Q: What does HSE06 give for ZrGeO4 in Cmmm (biaxially strained by -2.25% in the (010) plane)?
A: The theoretical electronic band gap is 3.34 eV.

Q: What does PBE0 give for RbBrCl2 in R-3m (at the lattice parameters of CsBrCl2)?
A: The theoretical electronic band gap is 4.51 eV.

Task: estimate the PBE0 result for ordered Sc0.75Al0.25N in Pm-3m (at a pressure of 10 GPa).
Answer: theoretical electronic band gap 2.04 eV

Task: estimate the PBEsol result for W3Rh5 in Amm2 (at 1.5 GPa).
Answer: theoretical electronic band gap 0.00 eV

Q: What does r²SCAN give for Cs2Se in Fm-3m (at the lattice parameters of Cs2S)?
A: The theoretical electronic band gap is 2.33 eV.

Task: estimate the r²SCAN result for ordered Rb0.5Na0.5ZnP in P4mm.
Answer: theoretical electronic band gap 0.96 eV

Q: What does HSE06 give for ScZrSi2P2 in P4mm (at the lattice parameters of ScZrSi2As2)?
A: The theoretical electronic band gap is 0.00 eV.

Q: What does LDA+U give for Cu2ZnSnS4 in I-4?
A: The theoretical electronic band gap is 0.48 eV.

Q: What does TASK give for ThN in Fm-3m (at the lattice parameters of ScN)?
A: The theoretical electronic band gap is 0.00 eV.

Q: What does BEEF-vdW give for AuBeAs in P63mc?
A: The theoretical electronic band gap is 0.00 eV.

Q: What does HISS+SOC give for KLaIn2Br6 in R3 (at the lattice parameters of KYIn2Br6)?
A: The theoretical electronic band gap is 4.08 eV.

Q: What does HSE06 give for Mg4Sn3GeAs8 in P1?
A: The theoretical electronic band gap is 1.36 eV.